First-principles data

Q: What does SevenNet-l3i5+D3(BJ) (machine-learned potential) give for BrHSTi (space group R3m, no. 160)?
A: The elastic tensor component C44 is 10.78 GPa and the νH is 0.282.

Task: estimate the SevenNet-0+D3(BJ) (machine-learned potential) result for C4H10F4GeS2 (space group P2_1/c, no. 14) (P = 4.5 GPa) (remark: without LO-TO splitting).
Answer: highest-frequency Γ mode without LO–TO splitting 3175 cm⁻¹

Q: What does rVV10 give for C16H6S6 (space group C2/c, no. 15)?
A: The electron band mass is 2.82 m₀.

Task: estimate the HSE result for GaMnNb (space group I4mm, no. 107).
Answer: electronic density of states near the Fermi level (within about 0.2 eV) 0.463 states/eV per atom, spin polarization P close to the Fermi level -9.27 % and maximum spin magnetic moment on a single atom 3.203 Bohr magnetons